First-principles data

r²SCAN run on Be (space group P63/mmc), in tension along [2-1-10], other stresses relaxed finished: d_min(Be–Be) at peak stress (neighbor pairs of the unstrained lattice) = 2.23 angstrom, longest Be–Be bond length at peak stress (bonds as defined in the unstrained crystal) = 2.57 angstrom